amorphous indium-gallium oxide (3:1 In:Ga), Ga atom (bonded to 4 O; 3.94 Å from the defect) at an O vacancy holding one H (charge +1; as H on metal; the missing O was bonded to 4 In; nearest metals In at 2.0 Å, In at 2.4 Å, In at 2.5 Å, In at 2.6 Å and In at 3.2 Å) by LAK on r2SCAN geometries (remark: such values missed their lab check; a learned potential made the glass) → ⁷¹Ga QCC (C_Q) -16.2 MHz
amorphous InGaZnO4, Ga atom (bonded to 4 O; 3.98 Å from the defect) at an O vacancy (charge 0; the missing O was bonded to 1 In, 1 Ga and 2 Zn; nearest metals In at 1.7 Å, Ga at 1.7 Å, Zn at 2.4 Å, Zn at 2.8 Å and In at 3.6 Å) by r2SCAN meta-GGA (remark: such values missed their lab check; a learned potential made the glass) → ⁷¹Ga QCC (C_Q) 15.0 MHz, EFG asymmetry parameter η 0.80
amorphous oxide with a metal composition of In:Ga:Zn = 1:3:2, Ga atom (bonded to 4 O; to 5 O without the defect; 2.36 Å from the defect) at an O vacancy (charge 0; the missing O was bonded to 1 In and 3 Ga; nearest metals Ga at 1.4 Å, Ga at 1.5 Å, Ga at 2.4 Å, In at 2.4 Å and Ga at 3.2 Å) by LAK on r2SCAN geometries (remark: such values missed their lab check; a learned potential made the glass) → ⁷¹Ga QCC (C_Q) -12.7 MHz
amorphous indium-gallium oxide (1:2 In:Ga), Ga atom (bonded to 4 O at 1.81 to 1.89 Å) (the 3rd highest in coupling of 3 such), pristine structure from quench run 2 by r2SCAN with semicore states (remark: such values missed their lab check; a learned potential made the glass) → ⁷¹Ga QCC (C_Q) -25.1 MHz
amorphous In-Ga-Zn oxide (In:Ga:Zn = 1:1:2), Ga atom (bonded to 4 O; 2.90 Å from the defect) at interstitial H (charge +1; as a hydroxyl; nearest metals Ga at 2.4 Å, Zn at 2.5 Å, Zn at 2.6 Å, Zn at 2.8 Å and Ga at 2.9 Å) by LAK on r2SCAN geometries (remark: such values missed their lab check; a learned potential made the glass) → ⁷¹Ga QCC (C_Q) 16.7 MHz
amorphous form of Ga<sub>2</sub>O<sub>3</sub>, Ga atom (bonded to 4 O; 3.69 Å from the defect) (the higher in coupling of 2 such) at an O vacancy holding two H (charge +2; as one H on metal and a hydroxyl; the missing O was bonded to 4 Ga; nearest metals Ga at 1.8 Å, Ga at 2.1 Å, Ga at 2.2 Å, Ga at 2.4 Å and Ga at 3.3 Å) by HSE06 on r2SCAN geometries (remark: such values missed their lab check; a learned potential made the glass) → ⁷¹Ga QCC (C_Q) -13.2 MHz
amorphous In-Ga-Zn oxide (In:Ga:Zn = 1:3:6), Ga atom (bonded to 4 O at 1.84 to 1.88 Å), defect-free, quenched sample 3 by LAK on r2SCAN geometries (remark: such values missed their lab check; a learned potential made the glass) → ⁷¹Ga QCC (C_Q) 11.1 MHz
amorphous Ga-Zn oxide (Ga:Zn = 5:1), Ga atom (bonded to 4 O; 2.97 Å from the defect) at interstitial H (charge -1; as a hydroxyl; nearest metals Ga at 2.3 Å, Zn at 2.8 Å, Ga at 3.0 Å, Ga at 3.1 Å and Ga at 3.1 Å) by LAK on r2SCAN geometries (remark: such values missed their lab check; a learned potential made the glass; metals trap two of the electrons, and in HSE06 such forms are almost never as stable as charge +1; the sign means little, as η is near 1) → ⁷¹Ga QCC (C_Q) -16.9 MHz
amorphous In-Ga-Zn oxide (In:Ga:Zn = 2:2:1), Ga atom (bonded to 4 O at 1.80 to 1.92 Å), defect-free, quenched sample 3 by r2SCAN with semicore states (remark: such values missed their lab check; a learned potential made the glass) → ⁷¹Ga QCC (C_Q) 22.3 MHz
amorphous In-Ga-Zn oxide (In:Ga:Zn = 2:1:3), Ga atom (with a share of the trapped electrons; neighbours O at 1.88, 1.94, 1.95 and 2.14 Å; nearest metal In at 2.80 Å; 1.66 Å from the defect) at an O vacancy (charge 0; the missing O was bonded to 1 In, 1 Ga and 2 Zn; nearest metals Ga at 1.7 Å, In at 1.9 Å, Zn at 2.0 Å, Zn at 2.6 Å and Ga at 2.8 Å) by LAK on r2SCAN geometries (remark: such values missed their lab check; a learned potential made the glass; it may ionize in a larger cell) → ⁷¹Ga QCC (C_Q) -12.3 MHz, EFG asymmetry parameter η 0.38
amorphous oxide with a metal composition of In:Ga:Zn = 1:2:1, Ga atom (neighbours O at 1.86, 1.87, 1.87 and 1.88 Å; nearest metal Ga at 2.88 Å; 2.31 Å from the defect) at an O vacancy (charge +2; the missing O was bonded to 2 Ga and 1 Zn; nearest metals Zn at 2.2 Å, Ga at 2.3 Å, Ga at 2.3 Å, Ga at 3.0 Å and Ga at 3.2 Å) by HSE06 on r2SCAN geometries (remark: such values missed their lab check; a learned potential made the glass) → ⁷¹Ga QCC (C_Q) 10.1 MHz, EFG asymmetry parameter η 0.33
amorphous indium-gallium oxide (1:5 In:Ga), Ga atom (bonded to 4 O at 1.82 to 1.87 Å) (the lower in coupling of 2 such), pristine structure from quench run 2 by r2SCAN meta-GGA (remark: such values missed their lab check; a learned potential made the glass) → ⁷¹Ga QCC (C_Q) 12.6 MHz, EFG asymmetry parameter η 0.58
amorphous In-Ga-Zn oxide (In:Ga:Zn = 2:1:1), Ga atom (bonded to 4 O at 1.82 to 1.96 Å), defect-free, quenched sample 7 by LAK on r2SCAN geometries (remark: such values missed their lab check; a learned potential made the glass) → ⁷¹Ga QCC (C_Q) 20.5 MHz